Computed values

| Crystal | Space group | Functional | Result |
|---|---|---|---|
| CaLa2Cu2O7 | I4/mmm, no. 139 | r2SCAN | electron effective mass for density of states calculations 1.9 mₑ; conduction band effective density of states N_c at 300 K 6.3e+19 cm⁻³; splitting between the lowest CB and the next like-spin CB 0.80 eV; hole eff. mass 0.45 mₑ; m*_DOS,h 2.4 mₑ; N_V (300 K) 9.3e+19 cm⁻³ |
| NaLaS2 | R-3m | r²SCAN+rVV10 | electron effective mass for density of states calculations 1.6 mₑ; conduction band effective density of states N_c at 300 K 4.9e+19 cm⁻³; energy separation between the two lowest conduction bands 1.18 eV; hole eff. mass 1.7 mₑ; m*_DOS,h 5.6 mₑ; N_V (300 K) 3.4e+20 cm⁻³ |
| Na2TlHgF8 | P-1, no. 2 | r2SCAN | electron effective mass for density of states calculations 25 mₑ; conduction band effective density of states N_c at 300 K 3.1e+21 cm⁻³; splitting between the lowest CB and the next like-spin CB 2.02 eV; m*_DOS,h 21 mₑ; N_V (300 K) 2.4e+21 cm⁻³; valence-band separation E_v1 − E_v2 within the VBM spin channel 0.45 eV |
| Li3GaSiO5 | Pna2_1, no. 33 | r2SCAN | electron effective mass for density of states calculations 0.58 mₑ; conduction band effective density of states N_c at 300 K 1.1e+19 cm⁻³; energy separation between the two lowest conduction bands 0.21 eV; hole eff. mass 8.6 mₑ; m*_DOS,h 16 mₑ; N_V (300 K) 1.5e+21 cm⁻³ |
| CaZn2Ti8O19 | P1 | r2SCAN | electron effective mass for density of states calculations 9.5 mₑ; conduction band effective density of states N_c at 300 K 7.3e+20 cm⁻³; energy separation between the two lowest conduction bands 0.01 eV; hole eff. mass 17 mₑ; m*_DOS,h 10 mₑ; N_V (300 K) 8.5e+20 cm⁻³ |
| Tl2(SH)Br | P21/m | r²SCAN+rVV10 | electron effective mass for density of states calculations 0.52 mₑ; conduction band effective density of states N_c at 300 K 9.4e+18 cm⁻³; energy separation between the two lowest conduction bands 0.26 eV; hole eff. mass 0.63 mₑ; m*_DOS,h 1.2 mₑ; N_V (300 K) 3.4e+19 cm⁻³ |
| MgZrRuSn | F-43m, no. 216 | r2SCAN | electron effective mass for density of states calculations 1.7 mₑ; conduction band effective density of states N_c at 300 K 5.8e+19 cm⁻³; energy separation between the two lowest conduction bands 0.36 eV; hole eff. mass 0.67 mₑ; m*_DOS,h 2.6 mₑ; N_V (300 K) 1.1e+20 cm⁻³ |
| NaLaZr2O6 | Imm2 | r2SCAN | electron effective mass for density of states calculations 1.8 mₑ; conduction band effective density of states N_c at 300 K 6.3e+19 cm⁻³; energy separation between the two lowest conduction bands 0.03 eV; hole eff. mass 3.0 mₑ; m*_DOS,h 4.3 mₑ; N_V (300 K) 2.2e+20 cm⁻³ |
| Fr3IBr2 | P-3m1, no. 164 | r²SCAN+rVV10 | electron effective mass for density of states calculations 0.33 mₑ; conduction band effective density of states N_c at 300 K 4.8e+18 cm⁻³; energy separation between the two lowest conduction bands 1.38 eV; hole eff. mass 10 mₑ; m*_DOS,h 13 mₑ; N_V (300 K) 1.1e+21 cm⁻³ |
| C17H20O3 | P-1 | r²SCAN+rVV10 | electron effective mass for density of states calculations 9.5 mₑ; conduction band effective density of states N_c at 300 K 7.3e+20 cm⁻³; energy separation between the two lowest conduction bands 0.02 eV; m*_DOS,h 23 mₑ; N_V (300 K) 2.8e+21 cm⁻³; energy offset between the first and second valence bands 0.00 eV |
| CsTlCuCl4 | P2_1/m, no. 11 | r²SCAN+rVV10 | electron effective mass for density of states calculations 18 mₑ; conduction band effective density of states N_c at 300 K 1.9e+21 cm⁻³; splitting between the lowest CB and the next like-spin CB 0.00 eV; hole eff. mass 6.6 mₑ; m*_DOS,h 8.2 mₑ; N_V (300 K) 5.9e+20 cm⁻³ |
| BaWN3 | C2 | r2SCAN | electron effective mass for density of states calculations 1.3 mₑ; conduction band effective density of states N_c at 300 K 3.9e+19 cm⁻³; energy separation between the two lowest conduction bands 0.77 eV; hole eff. mass 1.4 mₑ; m*_DOS,h 2.0 mₑ; N_V (300 K) 7.1e+19 cm⁻³ |